{"formula": "tetragonal Y2Ir3PdGa4 intermetallic", "sg": "P-4m2", "case": "neutral Pd on the Ir site (PdIr) (4-fold site), supercell size: 30 atoms", "xc": "PBEsol", "DOS within ~0.4 eV of EF [states/eV per atom]": 0.567}
{"formula": "Ru3GaAl2", "sg": "Cmmm", "xc": "OFR2", "remark": "doubtful: it includes the strain energy of another functional's geometry", "ΔEf [eV per atom]": -0.5}
{"formula": "monoclinic HfNi2Si3 (hafnium nickel silicide)", "sg": "C2/m", "case": "neutral Hf self-interstitial (Hf_{i}), relative to the pure elements, supercell of 48 atoms", "xc": "r2SCAN", "formation enthalpy [eV]": 3.7}
{"formula": "orthorhombic VW2Si6 (vanadium tungsten silicide)", "sg": "C222", "case": "neutral interstitial C atom (C_{i}), supercell size: 36 atoms", "xc": "PBEsol", "DOS within ~0.4 eV of EF [states/eV per atom]": 0.248}
{"formula": "monoclinic IrAg2Zn5 intermetallic", "sg": "C2/m", "case": "neutral Ag vacancy (VAg), relative to the pure elements, supercell of 32 atoms", "xc": "HSE06", "remark": "doubtful: it includes the strain energy of another functional's geometry", "formation enthalpy [eV]": 0.5}
{"formula": "orthorhombic RbSr2TaO5 (rubidium strontium tantalum oxide)", "sg": "Immm", "case": "(010) face, 6.2 Å thick film", "xc": "HSE06", "conduction band minimum below the vacuum level [eV]": 2.2}
{"formula": "trigonal KNaCu2Te2 (potassium sodium copper telluride)", "sg": "P-3m1", "xc": "r2SCAN", "lattice parameter a [angstrom]": 4.415, "unit-cell edge length c [angstrom]": 9.295, "theoretical density [g/cm^3]": 4.704, "average nearest-neighbor distance [angstrom]": 2.842, "smallest interatomic separation [angstrom]": 2.550}
{"formula": "CuAu-type copper indium sulfide", "case": "Pt incorporated on the Cu sublattice (PtCu), site fraction 1/8", "xc": "r2SCAN", "substitution energy E_sub [eV]": 1.5}
{"formula": "La6SbTe3S2", "sg": "C2/m", "case": "(010) surface, 6.5 Å film", "xc": "r2SCAN", "γ_surf [J/m2]": 0.9}
{"formula": "orthorhombic Hf3N2O3", "sg": "Cmc2_1", "case": "P incorporated on the N sublattice (PN) (3-fold site), site fraction 1/8", "xc": "r²SCAN+D3(BJ)", "remark": "doubtful: it includes the strain energy of another functional's geometry", "substitution energy E_sub [eV]": 2.8}
{"formula": "hexagonal BaCuSn intermetallic", "sg": "P6_3/mmc", "xc": "HSE06", "DOS within ~0.4 eV of EF [states/eV per atom]": 0.553}
{"formula": "orthorhombic MgInBr3 (magnesium indium bromide)", "sg": "Pnma", "case": "neutral Mg vacancy (VMg), relative to the pure elements, supercell of 40 atoms", "xc": "LDA", "remark": "doubtful: it includes the strain energy of another functional's geometry", "formation enthalpy [eV]": 3.8}
{"formula": "NiCO5", "sg": "P1", "xc": "rVV10", "min. optical phonon freq. at Γ (imag. as negative) [cm-1]": 87.08}
{"formula": "hexagonal TiMo3Te8 (titanium molybdenum telluride)", "sg": "P-6m2", "case": "neutral Mo vacancy (VMo) (site 2 of 2), supercell size: 36 atoms", "xc": "rVV10", "DOS within ~0.4 eV of EF [states/eV per atom]": 0.600}
{"formula": "orthorhombic lithium metazirconate", "sg": "Cmmm", "case": "(010) face, 14.2 Å thick film", "xc": "HSE12s", "ionization energy [eV]": 7.2}
{"formula": "CaCu2Bi2O4Se2", "sg": "I4/mmm", "case": "neutral Se vacancy, 33-atom cell, from the pure elements", "xc": "r2SCAN", "remark": "doubtful: it includes the strain energy of another functional's geometry", "formation enthalpy [eV]": 1.5}
{"formula": "trigonal ScAl2Si2 (scandium aluminum silicide)", "sg": "P-3m1", "case": "(0001) face, 6.2 Å thick film", "xc": "HSE12", "DOS within ~0.2 eV of EF [states/eV per atom]": 0.409}
{"formula": "L10 VIr", "sg": "P4/mmm", "case": "Na substituting for V, 1 in 16", "xc": "MS1", "DOS within ~0.4 eV of EF [states/eV per atom]": 0.999}
{"formula": "tetragonal Zr8Ga2BC", "sg": "P422", "xc": "OFR2", "remark": "doubtful: it includes the strain energy of another functional's geometry", "mixing energy relative to Zr4GaB and Zr4GaC in the P4/mcc structure [meV/atom]": 3.787}
{"formula": "tetragonal In4PAsSb2", "sg": "I-42m", "case": "neutral As vacancy (VAs), relative to the pure elements, supercell of 32 atoms", "xc": "r2SCAN", "remark": "doubtful", "formation enthalpy [eV]": 2.5}
{"formula": "trigonal HfZrS3Te", "sg": "P-3m1", "case": "Br incorporated on the S sublattice (BrS) (site 3 of 3), site fraction 1/18", "xc": "rVV10", "substitution energy E_sub [eV]": 0.3}
{"formula": "Ba2HfS2Se2", "sg": "I4/mmm", "case": "(001) surface, 16.2 Å film", "xc": "PBEsol", "conduction band minimum below the vacuum level [eV]": 4.2}
{"formula": "trigonal Hf3Zr3ZnBi2 intermetallic", "sg": "P31m", "case": "neutral Hf on the Bi site (HfBi), relative to the pure elements, supercell of 27 atoms", "xc": "r2SCAN", "formation enthalpy [eV]": 2.7}
{"formula": "monoclinic AgC2O2", "sg": "P2_1/c", "xc": "PBEsol", "lattice parameter a [angstrom]": 3.296, "length of lattice vector b [angstrom]": 8.200, "unit-cell edge length c [angstrom]": 9.773, "angle β between the conventional lattice vectors a and c [degrees]": 92.33}